When intermetallic La2ScZn3Ga4 [#115] is calculated with r2SCAN meta-GGA (remark: metallic, and in good metals electrons carry most of the heat), the ratio of bulk modulus to shear modulus is 1.73, the v_l is 4.54 km s⁻¹, the transverse elastic wave velocity v_t is 2.60 km s⁻¹, the average sound speed v_avg is 2.88 km s⁻¹, the Θ_D is 313 K and the κ_min is 0.72 W/m-K.
When intermetallic HfPtAl2 [#63] is calculated with r2SCAN meta-GGA (remark: metallic, and in good metals electrons carry most of the heat), the ratio of bulk modulus to shear modulus is 2.15, the v_l is 4.88 km s⁻¹, the transverse elastic wave velocity v_t is 2.62 km s⁻¹, the average sound speed v_avg is 2.92 km s⁻¹, the Θ_D is 339 K and the κ_min is 0.86 W/m-K.
We ran r2SCAN+rVV10 on ScPSe3S [#2] and found that its ratio of bulk modulus to shear modulus is 1.50, its v_l is 3.22 km s⁻¹, its transverse elastic wave velocity v_t is 1.91 km s⁻¹, its average sound speed v_avg is 2.12 km s⁻¹, its Θ_D is 216 K and its κ_min is 0.46 W/m-K.
We ran r2SCAN+rVV10 on the lanthanum bismuth arsenide La2BiAs3 [#44] and found that its ratio of bulk modulus to shear modulus is 1.84, its v_l is 4.05 km s⁻¹, its transverse elastic wave velocity v_t is 2.27 km s⁻¹, its average sound speed v_avg is 2.53 km s⁻¹, its Θ_D is 245 K and its κ_min is 0.51 W/m-K.
When the barium gold tin antimonide Ba2Au3Sn4Sb [#115] is calculated with r2SCAN meta-GGA (remark: metallic, and in good metals electrons carry most of the heat), the ratio of bulk modulus to shear modulus is 2.94, the v_l is 3.12 km s⁻¹, the transverse elastic wave velocity v_t is 1.51 km s⁻¹, the average sound speed v_avg is 1.70 km s⁻¹, the Θ_D is 167 K and the κ_min is 0.37 W/m-K.
We ran r2SCAN meta-GGA on intermetallic BaMg [#221] (remark: metallic, and in good metals electrons carry most of the heat) and found that its ratio of bulk modulus to shear modulus is 1.51, its v_l is 3.13 km s⁻¹, its transverse elastic wave velocity v_t is 1.86 km s⁻¹, its average sound speed v_avg is 2.06 km s⁻¹, its Θ_D is 176 K and its κ_min is 0.31 W/m-K.
We ran r2SCAN meta-GGA on Ga3O3(PO4) [R3m] and found that its ratio of bulk modulus to shear modulus is 2.57, its v_l is 7.40 km s⁻¹, its transverse elastic wave velocity v_t is 3.75 km s⁻¹, its average sound speed v_avg is 4.20 km s⁻¹, its Θ_D is 562 K and its κ_min is 1.7 W/m-K.
We ran r2SCAN meta-GGA on Na2Cu2TeO6 [#12] and found that its ratio of bulk modulus to shear modulus is 1.66, its v_l is 5.35 km s⁻¹, its transverse elastic wave velocity v_t is 3.09 km s⁻¹, its average sound speed v_avg is 3.43 km s⁻¹, its Θ_D is 443 K and its κ_min is 1.2 W/m-K.